Computed values

1. bare Ru(0001) surface, reaction CoCp(CO)2 → Co(C5H5)(CO)* + CO* (CoCp(CO)2 = dicarbonyl(cyclopentadienyl)cobalt) at a full inhibitor layer of aniline (bound by aniline → C6H6N* + ½ H2; 1.9 per nm²), 1.57 nm² cell: rev-vdW-DF2//r2SCAN+rVV10 (remark: not checked against measurements) reaction energy with the products still adsorbed, referenced to the separated reactants -3.36 eV